r²SCAN on HSE06 geometries predicts that the La$_{\mathrm{Zr}}$ defect in monoclinic zirconium oxide (space group P2$_1$/c, no. 14) (charge +1, spin 1, about C1 symmetry, nucleus: Zr with 7 O at 2.03 to 2.33 Å, 3.96 Å from the atom with the most spin) (remark: a lower, rearranged state exists) has a quadrupole interaction constant eQV_zz/h for zirconium-91 of 25.1 MHz and a Voronoi atomic spin population ρ of 0.005 electrons.